DFT results

1. orthorhombic MgTiAu$_4$ (010) in Cmmm, slab thickness = 12.9 Å: r2SCAN (remark: doubtful) extent of the slab's atomic coordinates along the surface normal 11.56 Å
2. TaSi2 in P3112, V substituting for Si, 1 in 18: OFR2 electronic density of states near the Fermi level (within about 0.4 eV) 0.342 states/eV per atom
3. monoclinic Ti$_3$MoCo$_2$Si$_2$Ge in Pm: SevenNet-0 (machine-learned potential) formation energy from the elements -0.75 eV atom⁻¹
4. tetragonal SrLa$_2$Ag (110) in P4mm, slab thickness = 5.3 Å: r2SCAN+D3(BJ)-ATM+SOC calculated bandgap energy 0.00 eV
5. orthorhombic Co$_2$NiAgAl$_4$ (100) in Cmmm, slab thickness = 15.1 Å: PET-OMat-S (machine-learned potential) surface energy per unit area 1.70 J m-2
6. monoclinic Na$_2$Li$_2$ZrS$_3$O in Cm: HSE06 (remark: doubtful: the cell and its end members may not have kept one structure) formation energy referenced to the C2/m phases of Na$_2$Li$_2$ZrO$_4$ and Na$_2$Li$_2$ZrS$_4$ -2.018 meV/atom
7. orthorhombic CaRhZn (110) in Pnma, slab thickness = 11.1 Å: HSE06 work function φ 3.13 eV
8. Cd3Hg2S2Te3 in Cm, (010) surface, 8.8 Å film: HSE03 calculated direct gap E$_g$,dir 1.760 eV
9. monoclinic CsRb$_2$Cr$_3$Se$_6$ in Cm: r2SCAN G$_{VRH}$ 28.80 GPa, polycrystalline Young's modulus (Hill) 71.83 GPa, largest local spin magnetic moment μ$_{spin}$ 3.140 μ_B, formation energy referenced to the R3m phases of RbCrSe$_2$ and CsCrSe$_2$ 4.173 meV/atom, Poisson's ratio from the Hill-averaged bulk and shear moduli 0.247, longitudinal wave speed c$_L$ in a polycrystal 4.108 km s⁻¹
10. monoclinic K$_2$PuCl$_6$ (110) in C2/m, slab thickness = 5.9 Å: HSE06 calculated bandgap energy 3.37 eV
11. Sr$_3$MgIn$_2$, (110)-cut slab, around 9 angstroms thick, outermost indium swapped out for tin: HSE06 electronic density of states near the Fermi level (within about 0.2 eV) 0.508 states/eV per atom
12. Sc2CoRh3Sn2 in Fmmm: r2SCAN electronic density of states near the Fermi level (within about 0.4 eV) 0.595 states/eV per atom, G$_{VRH}$ 62.44 GPa, polycrystalline Young's modulus (Hill) 166.1 GPa, formation energy referenced to the P4/mmm phases of ScCo$_2$Sn and ScRh$_2$Sn 36.69 meV/atom, Poisson's ratio from the Hill-averaged bulk and shear moduli 0.330, longitudinal wave speed c$_L$ in a polycrystal 5.238 km s⁻¹